{"compound": "PtNi", "space_group": "R-3m", "method": "HSE06 hybrid DFT", "remark": "without LO-TO splitting", "top optical phonon [cm-1]": 226}
{"compound": "GaAlBP3", "space_group": "P3m1", "system": "at 8 GPa", "method": "r2SCAN meta-GGA", "lowest optical phonon at the zone centre (negative if imaginary) [cm⁻¹]": 75.96, "mean lattice thermal conductivity at 300 K [W/(m K)]": 42.60, "lattice thermal conductivity across the c axis at 300 K [W/(m K)]": 48.38, "lattice thermal conductivity along the c axis at 300 K [W/(m K)]": 31.04, "mean lattice thermal conductivity at 300 K with a single isotope of each element [W/(m K)]": 44.30}
{"compound": "tetragonal ordered CdS₀.₂Te₀.₈", "space_group": "I4̄", "method": "BEEF-vdW", "volume [Å³/atom]": 35}
{"compound": "cubic TiNiCuIn", "space_group": "F4̄3m", "method": "HSE06 hybrid DFT", "density of states within about 0.2 eV of the Fermi level [states/eV per atom]": 0.335, "mean Fermi velocity [10⁵ m/s]": 4.503}
{"compound": "hexagonal HfNbAsP", "space_group": "P6₃mc", "system": "on the lattice of HfZrAsP", "method": "HSE06 hybrid DFT", "density of states within about 0.2 eV of the Fermi level [states/eV per atom]": 0.403}
{"compound": "cubic TiAu₃", "space_group": "Pm3̄m", "method": "r2SCAN meta-GGA", "density [g/cm³]": 15.13, "mean distance to the nearest neighbour [Å]": 2.915, "lattice constant a [Å]": 4.123, "mean distance from the Au site to its 12 nearest neighbours [Å]": 2.915}
{"compound": "monoclinic Cd₂HgIn₃Sb₃S₃", "space_group": "Cm", "method": "DFT (PBEsol)", "transverse speed of sound in a polycrystal [km/s]": 1.748, "elastic Debye temperature [K]": 188.0}
{"compound": "CdHfN2", "space_group": "P3m1", "method": "SCAN+rVV10", "hole mass (harmonic mean over directions) [m_e]": 0.383}
{"compound": "orthorhombic ordered Ga₀.₂₅Al₀.₇₅N", "space_group": "Pmn2₁", "method": "r2SCAN meta-GGA", "energy of formation [eV/atom]": -1.4}
{"compound": "rhombohedral ordered Rb₂Se₀.₅Te₀.₅", "space_group": "R3̄m", "system": "-2.4% biaxial strain in the (11-20) plane", "method": "DFT (PBEsol)", "lowest optical phonon at the zone centre (negative if imaginary) [cm⁻¹]": 33.89, "mean electronic relative permittivity": 3.499, "long-wavelength refractive index (mean over directions)": 1.871}
{"compound": "AuS2Br", "space_group": "C2221", "method": "DSH", "calculated smallest direct gap [eV]": 1.958}
{"compound": "tetragonal Ir₂AgAuSn₈", "space_group": "I4/mmm", "method": "optB88-vdW", "density of states within about 0.4 eV of the Fermi level [states/eV per atom]": 0.461, "energy of mixing from IrAuSn4 and IrAgSn4 in the P4/mmm structure [meV/atom]": 0.975}